Simulation summary

OH-terminated amorphous HfO2 (6.7 OH nm⁻²), reaction O-H* + Mo(NtBu)2(NMe2)2 → O-Mo(NtBu)(NHtBu)(NMe2)2* (Mo(NtBu)2(NMe2)2 = bis(tert-butylimido)bis(dimethylamido)molybdenum), 2.39 nm² surface unit cell, gas-phase pressure of 10 Pa by transition-state theory on HSE06-D3(BJ)//r²SCAN+rVV10 (remark: r2SCAN+rVV10 missed its lab check on sticking probabilities; one patch of a glass that a learned potential made; the product can fall back, so it assumes a further step that takes 1 s; with estimated vibrations) => log10 of the net rate per site in s⁻¹, ignoring competing reactions (150 °C) 2.8, log10 of the net rate per site in s⁻¹, ignoring competing reactions (250 °C) -0.9, log10 of the net rate per site in s⁻¹, ignoring competing reactions (350 °C) -3.9, log10 of the net rate per site in s⁻¹, ignoring competing reactions (450 °C) -6.1